Simulation summary

the aqueous cleavage of the Zr-O bond of Zr(OH)2F-OZr(OH)3 (a cluster model of ZrO2) by F⁻, 3 further explicit waters, etchant at 1 mol/L, a path on which the metal first binds the new group
functional: ωB97M-V/SMD//B3LYP-D4
remark: this method missed its lab check; includes the metal's uptake of water; the metal may hold too few waters; forms with a further bridge, which can be much lower, were left out
reactant complex (RC) electronic energy relative to infinitely separated reactants: -124.4 kJ/mol
Eel(TS1) − Eel(separated reactants) for Zr–F bond formation with H transfer: -99.7 kJ/mol
reaction intermediate electronic energy (bond not yet cleaved, incoming non-water group coordinated to the metal, zero at infinitely separated reactants): -195.3 kJ/mol
electronic energy of the second transition state (Zr–O bond breaking) with respect to the isolated reactants: -144.9 kJ/mol
electronic energy of the post-reaction complex with respect to the separated reactants: -148.6 kJ/mol

the aqueous cleavage of the B-N bond of B(NH2)(OH)-NHB(NH2)2 (a cluster model of boron nitride) by F⁻, 3 further explicit waters, etchant at 1 mol/L, associative path
functional: ωB97M-V/SMD//B3LYP-D4
remark: this method missed its lab check
reactant complex (RC) electronic energy relative to infinitely separated reactants: -42.0 kJ/mol
electronic energy ΔE of the first TS (formation of the boron-fluorine bond) with the isolated reactants as zero: 11.1 kJ/mol
ΔEel (separated reactants → INT1 adduct): -10.7 kJ/mol
ΔE(TS2, H transfer) relative to separated reactants: 22.8 kJ/mol
Eel(INT2, adduct) − Eel(separated reactants): 11.2 kJ/mol
relative electronic energy of TS3 (B-N scission, separated reactants set to zero): 32.8 kJ/mol

cleavage of the Si–Si bond in the Si cluster model SiH(SiH₃)₂-SiH₃ by aqueous H₂F₃⁻, plus 3 explicit H2O, etchant conc. 1 M, proceeding associatively
functional: ωB97M-V/SMD//B3LYP-D4
remark: this method missed its lab check
reactant complex (RC) electronic energy relative to infinitely separated reactants: -21.3 kJ/mol
electronic energy of the first transition state (Si–F bond formation with 3 hydrogen transfers) with respect to the isolated reactants: 26.8 kJ/mol
electronic energy ΔE of the addition intermediate referenced to the free reactants: 11.9 kJ/mol
electronic energy of the second transition state relative to the separated reactants (Si-Si breaks and 2 H transfers): 61.4 kJ/mol
electronic energy of the post-reaction complex with respect to the separated reactants: -105.4 kJ/mol

the aqueous cleavage of the Si-N bond of Si(NH2)3-NHSiH3 (a cluster model of silicon nitride) by HO2⁻ (keeping its O-O bond), 3 further explicit waters, etchant at 1 mol/L, associative path
functional: ωB97M-V/SMD//B3LYP-D4
remark: this method missed its lab check
reactant complex (RC) electronic energy relative to infinitely separated reactants: -43.0 kJ/mol
electronic energy ΔE of the first TS (formation of the silicon-oxygen bond) with the isolated reactants as zero: -21.6 kJ/mol
ΔEel (separated reactants → INT1 adduct): -41.5 kJ/mol
ΔE(TS2, H transfer) relative to separated reactants: -4.7 kJ/mol
Eel(INT2, adduct) − Eel(separated reactants): -15.1 kJ/mol
electronic energy of TS3 (Si–N bond cleavage and H transfer) relative to separated reactants: -10.2 kJ/mol

aqueous cleavage of the Si-O bond of Si(OH)2-O in the ring Si(OH)2O(SiH2O)3 (a cluster model of SiO2) by H3PO4, plus 3 explicit H2O, etchant conc. 1 M, proceeding associatively
functional: ωB97M-V/SMD//B3LYP-D4
remark: this method missed its lab check
reactant complex (RC) electronic energy relative to infinitely separated reactants: -47.6 kJ/mol
electronic energy ΔE of the first TS (formation of the silicon-oxygen bond) with the isolated reactants as zero: -18.6 kJ/mol
ΔEel (separated reactants → INT1 adduct): -25.1 kJ/mol
ΔE(TS2, H transfer) relative to separated reactants: -2.4 kJ/mol
Eel(INT2, adduct) − Eel(separated reactants): -15.8 kJ/mol
relative electronic energy of TS3 (Si-O scission, separated reactants set to zero): -14.6 kJ/mol

the aqueous cleavage of the Ge-O bond of Ge(OH)2F-OSiH3 (a cluster model of SiGe's oxide) by F⁻, 3 further explicit waters, etchant at 1 mol/L, associative path
functional: ωB97M-V/SMD//B3LYP-D4
remark: this method missed its lab check
reactant complex (RC) electronic energy relative to infinitely separated reactants: -65.0 kJ/mol
electronic energy ΔE of the first TS (formation of the germanium-fluorine bond) with the isolated reactants as zero: -58.8 kJ/mol
ΔEel (separated reactants → INT1 adduct): -108.1 kJ/mol
ΔEel(TS2, Ge–O formation) vs. separated reactants: -81.5 kJ/mol
Eel(INT2, adduct) − Eel(separated reactants): -89.3 kJ/mol
E(TS3) − E(separated reactants) for the step with 2 H transfers: -50.1 kJ/mol

B-O hydrolysis step in the dissolution of borosilicate glass by liquid water (cluster model BF₂-OSi(OH)₃), neat H₂O, associative path, 3 added explicit H₂O
functional: ωB97M-V/SMD//B3LYP-D4
remark: this method missed its lab check
reactant complex (RC) electronic energy relative to infinitely separated reactants: -42.3 kJ/mol
ΔEel (separated reactants → INT1 adduct): -101.5 kJ/mol
second-step (3 H transfers) transition-state electronic energy relative to the reactants at infinite separation: -64.2 kJ/mol
Eel(INT2, adduct) − Eel(separated reactants): -68.4 kJ/mol
relative electronic energy of TS3 (B-O scission, separated reactants set to zero): -50.9 kJ/mol
electronic energy of the post-reaction complex with respect to the separated reactants: -86.8 kJ/mol

the aqueous cleavage of the Si-N bond of Si(NHSiH3)2F-NHSiH3 (a cluster model of silicon nitride) by HF, 3 further explicit waters, etchant at 1 mol/L, associative path
functional: ωB97M-V/SMD//B3LYP-D4
remark: this method missed its lab check
reactant complex (RC) electronic energy relative to infinitely separated reactants: -24.9 kJ/mol
electronic energy of the first transition state (Si–F bond formation with 2 hydrogen transfers) with respect to the isolated reactants: -8.5 kJ/mol
ΔEel (separated reactants → INT1 adduct): -44.1 kJ/mol
ΔE(TS2, H transfer) relative to separated reactants: -43.0 kJ/mol
Eel(INT2, adduct) − Eel(separated reactants): -81.4 kJ/mol
relative electronic energy of TS3 (Si-N scission, separated reactants set to zero): -51.8 kJ/mol

H₂PO₄⁻ attack on cluster-modeled low-k organosilicate (Si(CH₃)(OH)₂-OSiH₃) in water with Si-O bond rupture, plus 3 explicit H2O, etchant conc. 1 M, proceeding associatively
functional: ωB97M-V/SMD//B3LYP-D4
remark: this method missed its lab check
reactant complex (RC) electronic energy relative to infinitely separated reactants: -55.4 kJ/mol
electronic energy ΔE of the first TS (formation of the silicon-oxygen bond) with the isolated reactants as zero: -4.5 kJ/mol
electronic energy ΔE of the addition intermediate referenced to the free reactants: -13.5 kJ/mol
relative electronic energy of transition state 2 (Si-O scission and H transfer, separated reactants as zero): 19.1 kJ/mol
electronic energy of the post-reaction complex with respect to the separated reactants: -46.4 kJ/mol

the aqueous oxidation of the Si-Si bond of Si(SiH3)(PH2)(OH)-SiH3 (a cluster model of silicon with phosphorus) by HO2⁻, 3 further explicit waters, etchant at 1 mol/L, multistep oxidation
functional: ωB97M-V/SMD//B3LYP-D4
remark: this method missed its lab check
reactant complex (RC) electronic energy relative to infinitely separated reactants: -72.9 kJ/mol
electronic energy ΔE of the first TS (formation of the silicon-oxygen bond) with the isolated reactants as zero: -48.3 kJ/mol
electronic energy ΔE of the addition intermediate referenced to the free reactants: -72.7 kJ/mol
electronic energy of the second transition state relative to the separated reactants (Si-O forms, Si-Si breaks, O-O breaks and H transfer): -45.3 kJ/mol
electronic energy of the post-reaction complex with respect to the separated reactants: -599.0 kJ/mol

the aqueous cleavage of the Ga-N bond of Ga(OH)2(H2O)-NHGa(OH)2(H2O) (a cluster model of GaN) by HBr, 3 further explicit waters, etchant at 1 mol/L, its parts already together, a path on which the metal first binds the new group
functional: ωB97M-V/SMD//B3LYP-D4
remark: this method missed its lab check; includes the metal's uptake of water; the metal may hold too few waters; forms with a further bridge, which can be much lower, were left out
reactant complex (RC) electronic energy relative to infinitely separated reactants: -96.3 kJ/mol
electronic energy ΔE of the first TS (formation of the gallium-bromine bond) with the isolated reactants as zero: -88.7 kJ/mol
reaction intermediate electronic energy (bond not yet cleaved, incoming non-water group coordinated to the metal, zero at infinitely separated reactants): -112.4 kJ/mol
electronic energy of the second transition state (Ga–N bond breaking) with respect to the isolated reactants: -52.7 kJ/mol
electronic energy of the post-reaction complex with respect to the separated reactants: -125.0 kJ/mol

Zn–O bond scission in Zn(OH)(H₂O)₂–OSn(OH)₃ by the OH⁻ ion in water (cluster model of In-, Ga-, Zn- or Sn-based oxides like IGZO or ITO), hydrolytic pathway, 1 M etchant, 3 added explicit waters
functional: ωB97M-V/SMD//B3LYP-D4
remark: this method missed its lab check; includes the metal's uptake of water; the metal may hold too few waters; forms with a further bridge, which can be much lower, were left out
reactant complex (RC) electronic energy relative to infinitely separated reactants: -209.3 kJ/mol
classical barrier height for Zn–O bond rupture relative to separated reactants: -156.7 kJ/mol
electronic energy of the post-reaction complex with respect to the separated reactants: -167.0 kJ/mol

the aqueous cleavage of the Si-H bond of SiH(SiH3)2-H (a cluster model of silicon) by two HF, 3 further explicit waters, etchant at 1 mol/L, its parts already together, associative path
functional: ωB97M-V/SMD//B3LYP-D4
remark: this method missed its lab check
reactant complex (RC) electronic energy relative to infinitely separated reactants: -20.2 kJ/mol
electronic energy of the first transition state (Si–F bond formation with 4 hydrogen transfers) with respect to the isolated reactants: 40.7 kJ/mol
electronic energy ΔE of the addition intermediate referenced to the free reactants: 38.8 kJ/mol
electronic energy of transition state 2, where the silicon–hydrogen bond breaks and hydrogen is transferred, relative to infinitely separated reactants: 44.3 kJ/mol
electronic energy of the post-reaction complex with respect to the separated reactants: -65.2 kJ/mol

the aqueous cleavage of the Si-Ge bond of Si(GeH3)F2-GeH3 (a cluster model of SiGe) by water, 3 further explicit waters, in pure water, associative path
functional: ωB97M-V/SMD//B3LYP-D4
remark: this method missed its lab check
reactant complex (RC) electronic energy relative to infinitely separated reactants: -28.1 kJ/mol
electronic energy of the first transition state (Si–O bond formation with 2 hydrogen transfers) with respect to the isolated reactants: 3.6 kJ/mol
ΔEel (separated reactants → INT1 adduct): -23.4 kJ/mol
electronic energy of the second transition state (Si–Ge bond breaking) with respect to the isolated reactants: 17.0 kJ/mol
E_elec rel. to isolated reactants (2nd intermediate, bond broken, new group on centre): 11.1 kJ/mol
E(TS3) − E(separated reactants) for the step with 2 H transfers: 16.5 kJ/mol

cleavage of the Si–N bond of the silicon nitride cluster model Si(NH₂)₂F-NH₂ by H₃PO₄ in aqueous solution, plus 3 explicit H2O, etchant conc. 1 M, proceeding associatively
functional: ωB97M-V/SMD//B3LYP-D4
remark: this method missed its lab check
reactant complex (RC) electronic energy relative to infinitely separated reactants: -68.4 kJ/mol
electronic energy ΔE of the first TS (formation of the silicon-oxygen bond) with the isolated reactants as zero: -57.7 kJ/mol
ΔEel (separated reactants → INT1 adduct): -124.7 kJ/mol
ΔE(TS2, H transfer) relative to separated reactants: -109.3 kJ/mol
Eel(INT2, adduct) − Eel(separated reactants): -163.5 kJ/mol
ΔEel(TS3, Si–O formation) vs. separated reactants: -122.2 kJ/mol

the aqueous oxidation of the Si-Si bond of Si(OH)2-Si on an edge of a ten-atom cage cut from silicon and capped with H, as on a (100) face (a cluster model of silicon) by H2O2, 3 further explicit waters, etchant at 1 mol/L, multistep oxidation
functional: ωB97M-V/SMD//B3LYP-D4
remark: this method missed its lab check
reactant complex (RC) electronic energy relative to infinitely separated reactants: -44.8 kJ/mol
Eel(TS1) − Eel(separated reactants) for Si–O bond formation with H transfer: 7.5 kJ/mol
electronic energy ΔE of the addition intermediate referenced to the free reactants: 3.4 kJ/mol
electronic energy of the second transition state relative to the separated reactants (Si-O forms, Si-Si breaks, O-O breaks and 2 H transfers): 23.3 kJ/mol
electronic energy of the post-reaction complex with respect to the separated reactants: -567.1 kJ/mol

aqueous cleavage of the Sn-O bond of Sn(OH)3-OZn(OH)(H2O)2 (a cluster model of an oxide of In, Ga, Zn or Sn, such as IGZO or ITO) by H2O2 (keeping its O-O bond), pathway with the entering group first bound to the metal, at 1 M etchant with 3 more explicit waters
functional: ωB97M-V/SMD//B3LYP-D4
remark: this method missed its lab check; includes the metal's uptake of water; the metal may hold too few waters; forms with a further bridge, which can be much lower, were left out
reactant complex (RC) electronic energy relative to infinitely separated reactants: -157.4 kJ/mol
Eel(TS1) − Eel(separated reactants) for Sn–O bond formation with H transfer: -130.0 kJ/mol
ΔE_elec(separated reactants → IM1, bond unbroken, new metal-bound group other than H2O): -172.9 kJ/mol
second-step (2 H transfers) transition-state electronic energy relative to the reactants at infinite separation: -102.8 kJ/mol
electronic energy change from separated reactants to the second intermediate, in which the metal has gained a ligand other than water and the bond is still intact: -115.7 kJ/mol
relative electronic energy of TS3 (Sn-O scission, separated reactants set to zero): -105.9 kJ/mol

aqueous cleavage of the Si-H bond of SiH-H on an edge of a ten-atom cage cut from silicon and capped with H, as on a (100) face (a cluster model of silicon) by HF2⁻, plus 3 explicit H2O, etchant conc. 1 M, proceeding associatively
functional: ωB97M-V/SMD//B3LYP-D4
remark: this method missed its lab check
reactant complex (RC) electronic energy relative to infinitely separated reactants: -22.3 kJ/mol
electronic energy ΔE of the addition intermediate referenced to the free reactants: -3.5 kJ/mol
electronic energy of transition state 2, where the silicon–hydrogen bond breaks and hydrogen is transferred, relative to infinitely separated reactants: 37.3 kJ/mol
electronic energy of the post-reaction complex with respect to the separated reactants: -88.7 kJ/mol

Si(SiH₃)₂(OH)-SiH₃ + HO₂⁻ reaction in water (Si–Si bond oxidation, silicon cluster model), 1 further explicit water, etchant at 1 mol/L, multistep oxidation
functional: ωB97M-V/SMD//B3LYP-D4
remark: this method missed its lab check; with so few waters the separated reactants lie too high, so the etchant seems too reactive
reactant complex (RC) electronic energy relative to infinitely separated reactants: -70.6 kJ/mol
electronic energy ΔE of the first TS (formation of the silicon-oxygen bond) with the isolated reactants as zero: -44.7 kJ/mol
electronic energy ΔE of the addition intermediate referenced to the free reactants: -67.3 kJ/mol
electronic energy of the post-reaction complex with respect to the separated reactants: -592.6 kJ/mol

the aqueous cleavage of the Si-O bond of Si(OH)2-O in the ring Si(OH)2O(SiH2O)3 (a cluster model of SiO2) by F⁻, 3 further explicit waters, etchant at 1 mol/L, associative path
functional: ωB97M-V/SMD//B3LYP-D4
remark: this method missed its lab check
reactant complex (RC) electronic energy relative to infinitely separated reactants: -64.0 kJ/mol
electronic energy ΔE of the first TS (formation of the silicon-fluorine bond) with the isolated reactants as zero: -55.7 kJ/mol
electronic energy ΔE of the addition intermediate referenced to the free reactants: -63.9 kJ/mol
electronic energy of the second transition state (Si–O bond breaking) with respect to the isolated reactants: -26.6 kJ/mol
electronic energy of the post-reaction complex with respect to the separated reactants: -48.4 kJ/mol

the aqueous cleavage of the Sn-O bond of Sn(OH)3-OIn(OH)2(H2O) (a cluster model of an oxide of In, Ga, Zn or Sn, such as IGZO or ITO) by H2O2 (keeping its O-O bond), 3 further explicit waters, etchant at 1 mol/L, a path on which the metal first binds the new group
functional: ωB97M-V/SMD//B3LYP-D4
remark: this method missed its lab check; includes the metal's uptake of water; the metal may hold too few waters; forms with a further bridge, which can be much lower, were left out
reactant complex (RC) electronic energy relative to infinitely separated reactants: -143.8 kJ/mol
electronic energy ΔE of the first TS (formation of the tin-oxygen bond) with the isolated reactants as zero: -144.3 kJ/mol
ΔE_elec(separated reactants → IM1, bond unbroken, new metal-bound group other than H2O): -162.0 kJ/mol
ΔE(TS2, H transfer) relative to separated reactants: -160.1 kJ/mol
electronic energy change from separated reactants to the second intermediate, in which the metal has gained a ligand other than water and the bond is still intact: -165.3 kJ/mol
relative electronic energy of TS3 (Sn-O scission, separated reactants set to zero): -128.5 kJ/mol

cleavage of the Ga–P bond by HF in water for the Ga(OH)₂(H₂O)-PH₂ cluster model of GaP, no further explicit waters, etchant at 1 mol/L, a path on which the metal first binds the new group
functional: ωB97M-V/SMD//B3LYP-D4
remark: this method missed its lab check; includes the metal's uptake of water; the metal may hold too few waters
reactant complex (RC) electronic energy relative to infinitely separated reactants: -53.9 kJ/mol
Eel(TS1) − Eel(separated reactants) for Ga–F bond formation with H transfer: -20.8 kJ/mol
ΔE_elec(separated reactants → IM1, bond unbroken, new metal-bound group other than H2O): -85.0 kJ/mol
second-step (2 H transfers) transition-state electronic energy relative to the reactants at infinite separation: 9.1 kJ/mol
electronic energy change from separated reactants to the second intermediate, in which the metal has gained a ligand other than water and the bond is still intact: -54.9 kJ/mol
relative electronic energy of TS3 (Ga-P scission, separated reactants set to zero): -34.4 kJ/mol

silicon–oxygen bond rupture in a cluster model of P2O5–SiO2 glass, Si(OH)₃-OPO(OH)₂, on reaction with HF in aqueous media, plus 3 explicit H2O, etchant conc. 1 M, proceeding associatively
functional: ωB97M-V/SMD//B3LYP-D4
remark: this method missed its lab check
reactant complex (RC) electronic energy relative to infinitely separated reactants: -65.7 kJ/mol
Eel(TS1) − Eel(separated reactants) for Si–F bond formation with H transfer: -40.7 kJ/mol
electronic energy ΔE of the addition intermediate referenced to the free reactants: -85.3 kJ/mol
electronic energy of the second transition state (Si–O bond breaking) with respect to the isolated reactants: -71.1 kJ/mol
electronic energy of the post-reaction complex with respect to the separated reactants: -97.6 kJ/mol

cleavage of the Si–O bond by H₂SO₄ in water for the Si(OSiH₃)₂(OH)-OSiH₃ cluster model of SiO₂, associative route in 1 M pre-associated etchant with 3 extra explicit solvent waters
functional: ωB97M-V/SMD//B3LYP-D4
remark: this method missed its lab check
reactant complex (RC) electronic energy relative to infinitely separated reactants: -45.4 kJ/mol
Eel(TS1) − Eel(separated reactants) for Si–O bond formation with H transfer: -1.8 kJ/mol
electronic energy ΔE of the addition intermediate referenced to the free reactants: -13.0 kJ/mol
electronic energy of the second transition state (Si–O bond breaking) with respect to the isolated reactants: -8.1 kJ/mol
electronic energy of the post-reaction complex with respect to the separated reactants: -33.7 kJ/mol